DFT results

formula	space group	method	CBM effective mass [m_0]
BaLaGaO4	I4mm	DFT-PBE	0.65
CdPbSe₂	P3m1, no. 156	TASK	0.41